Mg$_3$ZnSeS$_2$Te (space group Fmm2, #42) was studied in HSE06 hybrid DFT, where its density equals 3.380 g/cm³, its mean distance to the nearest neighbour equals 2.485 Å, its lattice constant a equals 8.280 Å, its lattice constant b equals 8.359 Å and its lattice constant c equals 23.23 Å.